Sc4MgPtCu2 (R-3m, #166) was studied in r2SCAN, where its shear modulus equals 35.7 GPa, its E equals 94.3 GPa, its Poisson's ratio ν equals 0.32, its crystallographic density Dx equals 5.90 g/cm3, its bulk modulus (K) equals 87.7 GPa and its universal anisotropy factor AU equals 0.29. FeW3(PO4)6 (P1, #1) was studied in r2SCAN+U, where its shear modulus equals 39.3 GPa, its E equals 96.8 GPa, its Poisson's ratio ν equals 0.23, its crystallographic density Dx equals 4.18 g/cm3, its bulk modulus (K) equals 58.5 GPa and its universal anisotropy factor AU equals 1.6. Within r2SCAN, Y2Ni15Zn2 (R-3m) is found to have a shear modulus of 76.6 GPa, an E of 199 GPa, a Poisson's ratio ν of 0.30, a crystallographic density Dx of 8.33 g/cm3, a bulk modulus (K) of 168 GPa and a universal anisotropy factor AU of 0.14. Ti2Pd2InGa (P-6m2, #187) was studied in r2SCAN, where its shear modulus equals 49.1 GPa, its E equals 132 GPa, its Poisson's ratio ν equals 0.34, its crystallographic density Dx equals 8.34 g/cm3, its bulk modulus (K) equals 134 GPa and its universal anisotropy factor AU equals 0.66. LaPd3Rh4O12 (Im-3) was studied in r2SCAN, where its shear modulus equals 89.1 GPa, its E equals 238 GPa, its Poisson's ratio ν equals 0.33, its crystallographic density Dx equals 8.13 g/cm3, its bulk modulus (K) equals 238 GPa and its universal anisotropy factor AU equals 0.01. Within r2SCAN+rVV10, ZrF4·3H2O (P21/c, #14) is found to have a shear modulus of 13.8 GPa, an E of 36.2 GPa, a Poisson's ratio ν of 0.31, a crystallographic density Dx of 2.87 g/cm3, a bulk modulus (K) of 26.1 GPa and a universal anisotropy factor AU of 4.4. Experimentally, ZrF4(H2O)3 (P-1) has a density of 2.792 g/cm³ (single crystal). Ca2Ir4ZnSi3 (P-4m2, #115) was studied in r2SCAN, where its shear modulus equals 58.7 GPa, its E equals 157 GPa, its Poisson's ratio ν equals 0.34, its crystallographic density Dx equals 9.83 g/cm3, its bulk modulus (K) equals 162 GPa and its universal anisotropy factor AU equals 0.16. Within r2SCAN, Cu10Sb3 (P63/m, #176) is found to have a shear modulus of 36.1 GPa, an E of 98.0 GPa, a Poisson's ratio ν of 0.36, a crystallographic density Dx of 9.00 g/cm3, a bulk modulus (K) of 113 GPa and a universal anisotropy factor AU of 0.53. Within r2SCAN, CaNiCu11 (C2/m, #12) is found to have a shear modulus of 48.4 GPa, an E of 129 GPa, a Poisson's ratio ν of 0.33, a crystallographic density Dx of 7.93 g/cm3, a bulk modulus (K) of 128 GPa and a universal anisotropy factor AU of 0.55. Within r2SCAN, Ca2Zn3Al6 (P-62m, #189) is found to have a shear modulus of 44.9 GPa, an E of 110 GPa, a Poisson's ratio ν of 0.22, a crystallographic density Dx of 3.37 g/cm3, a bulk modulus (K) of 65.9 GPa and a universal anisotropy factor AU of 0.14. CsBaNbS4 (P21/m, #11) was studied in r2SCAN+rVV10, where its shear modulus equals 5.3 GPa, its E equals 13.9 GPa, its Poisson's ratio ν equals 0.30, its crystallographic density Dx equals 3.63 g/cm3, its bulk modulus (K) equals 5.5 GPa and its universal anisotropy factor AU equals 17. Within r2SCAN+rVV10, C2H3AgN4 (C2/c, #15) is found to have a shear modulus of 10.0 GPa, an E of 27.4 GPa, a Poisson's ratio ν of 0.37, a crystallographic density Dx of 3.17 g/cm3, a bulk modulus (K) of 27.9 GPa and a universal anisotropy factor AU of 18. ordered Mg0.75Zn0.25Pt (I4/mmm, #139) was studied in r2SCAN, where its shear modulus equals 66.7 GPa, its E equals 174 GPa, its Poisson's ratio ν equals 0.31, its crystallographic density Dx equals 12.6 g/cm3, its bulk modulus (K) equals 150 GPa and its universal anisotropy factor AU equals 0.99. V2RhPt3 (Pmm2) was studied in r2SCAN, where its shear modulus equals 112 GPa, its E equals 291 GPa, its Poisson's ratio ν equals 0.31, its crystallographic density Dx equals 15.3 g/cm3, its bulk modulus (K) equals 251 GPa and its universal anisotropy factor AU equals 1.1. Within r2SCAN, Co2AuS4 (Fd-3m, #227) is found to have a shear modulus of 37.7 GPa, an E of 103 GPa, a Poisson's ratio ν of 0.36, a crystallographic density Dx of 6.52 g/cm3, a bulk modulus (K) of 123 GPa and a universal anisotropy factor AU of 0.01. Within r2SCAN, Ca3Zn2Ga3 (Cmcm) is found to have a shear modulus of 32.6 GPa, an E of 80.5 GPa, a Poisson's ratio ν of 0.24, a crystallographic density Dx of 4.33 g/cm3, a bulk modulus (K) of 50.6 GPa and a universal anisotropy factor AU of 0.14. Within r2SCAN, La3Pt2Ge4 (C2/m, #12) is found to have a shear modulus of 45.2 GPa, an E of 116 GPa, a Poisson's ratio ν of 0.29, a crystallographic density Dx of 8.69 g/cm3, a bulk modulus (K) of 88.2 GPa and a universal anisotropy factor AU of 0.21. Ti3Ni2Au3 (P-62m, #189) was studied in r2SCAN, where its shear modulus equals 61.3 GPa, its E equals 164 GPa, its Poisson's ratio ν equals 0.34, its crystallographic density Dx equals 11.6 g/cm3, its bulk modulus (K) equals 164 GPa and its universal anisotropy factor AU equals 0.12. NbFeCo2 (P4/mmm) was studied in r2SCAN, where its shear modulus equals 94.4 GPa, its E equals 242 GPa, its Poisson's ratio ν equals 0.28, its crystallographic density Dx equals 8.42 g/cm3, its bulk modulus (K) equals 187 GPa and its universal anisotropy factor AU equals 0.20. RhTe2 (Pa-3) was studied in r2SCAN, where its shear modulus equals 55.2 GPa, its E equals 140 GPa, its Poisson's ratio ν equals 0.27, its crystallographic density Dx equals 8.66 g/cm3, its bulk modulus (K) equals 103 GPa and its universal anisotropy factor AU equals 0.19. In the lab, it shows a density of 8.89 g/cm³ (pyrite, polycrystal, X-ray density from lattice parameter). CaSb2O4 (C2/m, #12) was studied in r2SCAN+rVV10, where its shear modulus equals 21.1 GPa, its E equals 52.3 GPa, its Poisson's ratio ν equals 0.24, its crystallographic density Dx equals 5.04 g/cm3, its bulk modulus (K) equals 28.2 GPa and its universal anisotropy factor AU equals 3.3. Within r2SCAN, TaPd9In2 (P4/mmm, #123) is found to have a shear modulus of 71.2 GPa, an E of 188 GPa, a Poisson's ratio ν of 0.32, a crystallographic density Dx of 12 g/cm3, a bulk modulus (K) of 176 GPa and a universal anisotropy factor AU of 0.41. Within r2SCAN, PtAu6In (Amm2, #38) is found to have a shear modulus of 24.3 GPa, an E of 69.1 GPa, a Poisson's ratio ν of 0.42, a crystallographic density Dx of 17.6 g/cm3, a bulk modulus (K) of 152 GPa and a universal anisotropy factor AU of 0.69. ZrNb2C2 (Immm, #71) was studied in r2SCAN, where its shear modulus equals 135 GPa, its E equals 332 GPa, its Poisson's ratio ν equals 0.23, its crystallographic density Dx equals 7.06 g/cm3, its bulk modulus (K) equals 201 GPa and its universal anisotropy factor AU equals 0.51.